First-principles data

crystal	symmetry	system	theory	remark	result
Ca4SnS5	No. 79	-	r2SCAN meta-GGA	-	mean on site force constant (Ca) 83 N/m; mean on site force constant (Sn) 67 N/m; mean on site force constant (S) 81 N/m
CaCuN	No. 131	hole carriers	r²SCAN + spin-orbit coupling	The undoped crystal's own electrons and holes change the coefficient by 10 μV/K or more up to 10¹⁹ per cm³ at 600 K and up to 10²⁰ at 900 K, and the second set's often at heavier doping and lower temperature too. Those values, of which some even have their sign reversed, hang on the gap, and on giving electrons and holes the same relaxation time. r2SCAN usually makes a gap too narrow. HSE06 gives these bands a gap of 1.36 eV	Seebeck coefficient at 600 K (doping 1e+18 per cm³) -194 μV/K; Seebeck coefficient at 600 K (doping 1e+19 per cm³) 411 μV/K; Seebeck coefficient at 600 K (doping 1e+20 per cm³) 427 μV/K; Seebeck coefficient at 600 K (doping 1e+21 per cm³) 233 μV/K